- interstitial N at the Σ3 (111)[1-10] symmetric tilt grain boundary in CsCl-type IrAl, one solute atom per 0.62 nm²: RPBE (remark: not checked against measurements) lowest segregation energy relative to an interstitial site in bulk IrAl (negative = favored) -1.99 eV